Compound & Space group & Case & Theory & Ionization potential [eV] \\
\hline
AgInS2(100) surface & Pmn2_1 & 8.2 Å thick layer & PBEsol+D3(BJ) & 5.81 \\
cubic NaO3Cl(110) surface & - & 9.3 Å thick layer & TASK & 6.70 \\
PbSnTe2(11-20) surface & R-3m & 11.2 Å thick layer & DFT-LDA & 4.63 \\
BaAuBiSe3 & P21/m & (001) surface, 9.1 Å film & DFT (PBEsol) & 5.05 \\